Ba2YFe3O8 in P4/mmm by r2SCAN meta-GGA => volumetric mass density 6.07 g cm⁻³, formation energy ΔE_cp relative to the most competing phases 10 meV per atom, cohesive energy per atom 5.73 eV per atom
K2LiInAs2 in Cmce by r2SCAN+rVV10 => volumetric mass density 3.68 g cm⁻³, formation energy ΔE_cp relative to the most competing phases -80 meV per atom, cohesive energy per atom 2.76 eV per atom
ZrAl3-type Pd3In by r2SCAN meta-GGA => volumetric mass density 11.26 g cm⁻³, formation energy ΔE_cp relative to the most competing phases -23 meV per atom, cohesive energy per atom 4.17 eV per atom, DOS at E_F 0.19 per eV per atom
Ta3AlC2 in P6_3/mmc by r2SCAN meta-GGA => volumetric mass density 12.45 g cm⁻³, formation energy ΔE_cp relative to the most competing phases -15 meV per atom, cohesive energy per atom 7.77 eV per atom, DOS at E_F 0.07 per eV per atom [measured: density 12.2 g/cm³ (theoretical density from lattice parameters)]
CaNi4O6 in Cmcm by r2SCAN meta-GGA => volumetric mass density 5.76 g cm⁻³, formation energy ΔE_cp relative to the most competing phases 44 meV per atom, cohesive energy per atom 4.92 eV per atom, DOS at E_F 0.27 per eV per atom
LiSm2Ir2 in Immm by r2SCAN meta-GGA => volumetric mass density 11.11 g cm⁻³, formation energy ΔE_cp relative to the most competing phases -23 meV per atom, DOS at E_F 0.41 per eV per atom
1T-chromium ditelluride by r2SCAN+rVV10 => volumetric mass density 6.54 g cm⁻³, formation energy ΔE_cp relative to the most competing phases 18 meV per atom, cohesive energy per atom 3.28 eV per atom, DOS at E_F 0.43 per eV per atom
nickel nitride in P6_322 by r2SCAN meta-GGA => volumetric mass density 8.22 g cm⁻³, formation energy ΔE_cp relative to the most competing phases 31 meV per atom, cohesive energy per atom 4.66 eV per atom, DOS at E_F 0.53 per eV per atom [measured: Ni3N (hexagonal, P6322): density 7.66 g/cm³]